Calculated properties

According to DFT-r2SCAN, TiPtSi (space group F-43m) has a high-frequency dielectric constant of 16.3, an ε_0 − ε_∞ of 5.26, a n of 4.03, a Δn of 0.000, a R (below E_g) of 0.363 and an electronic dipole polarizability of 10.1 Å³ per formula unit.

At the r2SCAN+U level, Mn2VO6 (space group P42/mnm) shows an rms atomic displacement of manganese per Cartesian direction at 298 K of 0.051 Å, an rms atomic displacement of vanadium per Cartesian direction at 298 K of 0.057 Å and an rms atomic displacement of oxygen per Cartesian direction at 298 K of 0.066 Å.